Compound, Symmetry, Case, Theory, Remark, Result
C12H21N2NaS, "P-1, triclinic", conduction electrons, r²SCAN + spin-orbit coupling, "The electrons are so heavy that they may hop rather than move in bands, which the calculation assumes", highest power factor over relaxation time (900 K) 1.3 ×10¹⁰ W/(m K² s)
Ba3Ga4Mg2, "C2/m, monoclinic", -, r2SCAN, -, energy above hull 74 meV/atom; cohesive energy 2.69 eV/atom; states at Fermi level 0.48 per eV per atom; unenhanced Sommerfeld coefficient 10.17 mJ/(mol K²); density 4.53 g/cm³
In4PbSr3, "Cmcm, orthorhombic", holes, r²SCAN + spin-orbit coupling, "The undoped crystal's own electrons and holes change the coefficient by 10 μV/K or more up to 10²⁰ per cm³ at 300 K, up to 10²¹ at 600 K and up to 10²¹ at 900 K, and the second set's often at heavier doping and lower temperature too. Those values hang on the overlap, and on giving electrons and holes the same relaxation time. r2SCAN can close a real gap. HSE06 gives these bands no gap", Seebeck coefficient at 600 K (doping 1e+18 per cm³) 2 μV/K; Seebeck coefficient at 600 K (doping 1e+19 per cm³) 2 μV/K; Seebeck coefficient at 600 K (doping 1e+20 per cm³) 5 μV/K
Ge2As2Te5, P-3m1, holes, HSE06 + spin-orbit coupling, -, Seebeck coefficient at 900 K (doping 1e+18 per cm³) -34 μV/K
FePTi, "P-62m, hexagonal", -, r²SCAN + spin-orbit coupling, -, "orbital moments (spins along c, Fe) 0.035 μB; orbital moments (spins along [120], Ti) -0.002 μB; orbital moments (spins along [120], Fe) 0.038 μB"
ScSe3Sn, "Cmc2_1, orthorhombic", -, HSE06 + spin-orbit coupling, -, undoped Seebeck coefficient (600 K) 4 μV/K
InPd6Pt, "C2/m, monoclinic", -, r2SCAN, -, width of hyperbolic range 0.00 eV
N2OSrW, "P1, triclinic", -, HSE06 + spin-orbit coupling, -, undoped Seebeck coefficient (600 K) -324 μV/K